Simulation summary

Crystal & Symmetry & Case & Functional & Remark & Photon energy of vertical emission on electron capture at charge +2, if radiative [eV] \\
\hline
monoclinic HfO2 & P21/c & Li on Hf's site, net spin 3 μB at charge +2 and 2 μB at charge +1 & DFT (r2SCAN) & the same atoms are lower as another defect; the spin is unsure; one charge would lose its carrier to a band; depends on the cell's size; such energies were too low in their lab check & 4.39 \\